When N on Si's site with added H near the interface of Al2O3 on Si(001) (3.5 Å into the Si from interface 1, the upper (001) face of Si against Al2O3) is calculated with DFT-r2SCAN (remark: one site in one model; shallow levels aren't counted; the passivant doesn't stay bonded at the defect), the charge state stable for all Fermi levels in the Si band gap is 0.00 e.

When a regular Si-Si bond near the nitrogen-incorporated SiO$_2$/Si(001) interface (1.2 Å into the Si from interface 1) is calculated with DFT-HSE06 (remark: one site in one model; shallow levels aren't counted), the charge state stable for all Fermi levels in the Si band gap is 0.00 e.

We ran DFT-HSE06 on a Si dangling bond (backed by two Si and one O) with B in place of the Si near the interface of HfO2 on Si(001) (0.5 Å into the Si from interface 1, the upper (001) face of Si against HfO2) (remark: one site in one model; shallow levels aren't counted) and found that its charge state stable for all Fermi levels in the Si band gap is 0.00 e.

When nitrogen vacancy (V_N) in the vicinity of the Si$_2$N$_2$O/Si(001) interface (0.4 Å into the Si from interface 2, at a site bonded to 3 Si) is calculated with DFT-r2SCAN (remark: one site in one model; shallow levels aren't counted), the charge state stable for all Fermi levels in the Si band gap is 1 e.

When a Si DB with two Si and one O nearest neighbours near the interface of Si(001)/SiO$_2$/HfO$_2$:Al (0.5 Å into the Si from interface 4, the lower (001) face of Si against SiO2) is calculated with DFT-r2SCAN (remark: one site in one model; shallow levels aren't counted), the charge state stable for all Fermi levels in the Si band gap is 0.00 e.

We ran DFT-HSE06 on a Si dangling bond (backed by two N and one O) with B in place of the Si near the interface of Si4O5N2 on Si(001) (1.9 Å into the amorphous Si4O5N2 from interface 1) (remark: one site in one model; shallow levels aren't counted) and found that its charge state stable for all Fermi levels in the Si band gap is 0.00 e.

When interstitial H near the interface of Si3N4 on Si(001) (0.2 Å into the Si from interface 2, bonded to 1 N at charge +1, bonded to 1 Si at charge -1) is calculated with DFT-r2SCAN (remark: one site in one model; shallow levels aren't counted; its depth differs with its charge), the charge state stable for all Fermi levels in the Si band gap is 1 e.